individual Ag atom on a free-standing 1H-WSe2 membrane with a single-atom W vacancy
functional: r2SCAN+rVV10
remark: not checked against measurements; leaving the opening costs more
penetration barrier through the sheet from the most stable site: 0.06 eV

one Zn atom on free-standing monolayer GaSe with one Se vacancy in the upper face
functional: HSE06+rVV10 on r2SCAN+rVV10 geometries
remark: not checked against measurements; a lower state that displaces an atom of the sheet isn't counted
penetration barrier through the sheet from the most stable site: 1.69 eV

isolated N atom on unsupported graphene containing an SW(55-77) defect
functional: rev-vdW-DF2 on r2SCAN+rVV10 geometries
remark: r2SCAN+rVV10 missed the one such barrier measured; bonds of the sheet break open; only between two bound sites, not for getting free; leaving the opening costs more; partly strain, at r2SCAN+rVV10's lattice constant
barrier to pass through the sheet from its deepest site: 1.99 eV

Ru adatom on a free-standing 1T-SnS2 monolayer containing a single top-layer S vacancy
functional: RPBE on r2SCAN+rVV10 geometries
remark: not checked against measurements; a lower state that displaces an atom of the sheet isn't counted
penetration barrier through the sheet from the most stable site: 2.35 eV

one Re atom on free-standing pristine monolayer 1T-ZrS2
functional: rev-vdW-DF2 on r2SCAN+rVV10 geometries
remark: not checked against measurements
penetration barrier through the sheet from the most stable site: 1.62 eV